Simulation summary

compound, symmetry, case, theory, remark, result
Cd8S7Se, Pmm2, "Cu substituting for Cd (site 2 of 6), 1 in 16", HSE06, -, cell spin magnetic moment 1 Bohr magnetons; highest spin moment of any atom 0.346 Bohr magnetons
Cs2SnCl6, "P-3m1, #164", "neutral cesium interstitial, 27 atoms per supercell", r²SCAN+D3(BJ), -, cell spin magnetic moment 1 Bohr magnetons; highest spin moment of any atom 0.290 Bohr magnetons
K2Ag2TiSe4, "C222, #21", "calcium atom occupying a potassium lattice site, substituted fraction x = 1/8", PBEsol, -, cell spin magnetic moment 1 Bohr magnetons; highest spin moment of any atom 0.267 Bohr magnetons
W3MoS5Te3, Cm, "neutral W-on-Te antisite (site 3 of 3), 24-atom cell", PBEsol, doubtful, cell spin magnetic moment 0.428 Bohr magnetons; highest spin moment of any atom 0.270 Bohr magnetons
RaPdO2, Cmcm, "N substituting for O, 1 in 16", PBEsol, "doubtful: the moment doesn't fit the electron count, so bands are partly filled on this k-mesh", cell spin magnetic moment 0.534 Bohr magnetons; highest spin moment of any atom 0.159 Bohr magnetons
tetragonal PtS, -, "tantalum atom occupying a platinum lattice site, substituted fraction x = 1/16", PBEsol, doubtful, cell spin magnetic moment 0.199 Bohr magnetons; highest spin moment of any atom 0.047 Bohr magnetons
RbLiTe, "P4/nmm, #129", "neutral hydrogen interstitial defect, 48 atoms per supercell", r²SCAN, -, cell spin magnetic moment 1 Bohr magnetons; highest spin moment of any atom 0.598 Bohr magnetons
ScGaAl6N8, "Pm, #6", "neutral vacant nitrogen site (site 4 of 8), 32 atoms per supercell", r²SCAN+rVV10, doubtful, cell spin magnetic moment 0.125 Bohr magnetons; highest spin moment of any atom 0.014 Bohr magnetons
Rb2NaAlH6, "Fm-3m, #225", "tin atom occupying an aluminum lattice site, substituted fraction x = 1/4", LDA, doubtful, cell spin magnetic moment 0.000 Bohr magnetons; highest spin moment of any atom 0.000 Bohr magnetons
LiScI4, "C2/m, #12", "tellurium atom occupying an iodine lattice site (next to 1 Li and 2 Sc), substituted fraction x = 1/24", PBEsol+SOC, -, cell spin magnetic moment 0.940 Bohr magnetons; highest spin moment of any atom 0.308 Bohr magnetons; maximum absolute site-resolved orbital moment m_orb 0.089 Bohr magnetons
Mg4Sc5Ni, "P4/mmm, #123", "cadmium atom occupying a magnesium lattice site (site 1 of 2), with 25% cadmium", PBEsol, "doubtful: a missing or small moment may come from starting with too little spin, or none", cell spin magnetic moment 0.046 Bohr magnetons; highest spin moment of any atom 0.086 Bohr magnetons; spin polarisation in the vicinity of the Fermi level 1.66 %
Ga2TeSe, P-6m2, "Sb substituting for Te, 1 in 8", PBEsol+D3(BJ), doubtful, cell spin magnetic moment 0.074 Bohr magnetons; highest spin moment of any atom 0.004 Bohr magnetons
MgSiO3 post-perovskite, "Cmcm, #63", "niobium atom occupying a silicon lattice site, substituted fraction x = 1/12", r²SCAN+rVV10, -, cell spin magnetic moment 1 Bohr magnetons; highest spin moment of any atom 0.415 Bohr magnetons
MgCdHg2S4, "I-42m, #121", "thallium atom occupying a cadmium lattice site, substituted fraction x = 1/8", HSE06, doubtful, cell spin magnetic moment 1 Bohr magnetons
TaTe3, P21/m, "neutral Te vacancy (site 5 of 6), 32-atom cell", r²SCAN+D3(BJ)-ATM, "doubtful: the moment doesn't fit the electron count, so bands are partly filled on this k-mesh", cell spin magnetic moment 1.176 Bohr magnetons; highest spin moment of any atom 0.304 Bohr magnetons
ScMnAlS4, "Imma, #74", "neutral scandium antisite on the manganese site, 28 atoms per supercell", r²SCAN, "doubtful: the moment doesn't fit the electron count, so bands are partly filled on this k-mesh", cell spin magnetic moment 4.855 Bohr magnetons; highest spin moment of any atom 4.435 Bohr magnetons